silicon at the Σ3 (111)[1$\bar{1}$0] symmetric tilt grain boundary in fcc aluminum, solute in place of a boundary-plane Al atom, 1 per 0.83 nm² by r2SCAN (remark: this method missed its lab check) => segregation energy ΔE$_{seg}$ from a bulk Al substitutional site (negative if bound) -0.04 eV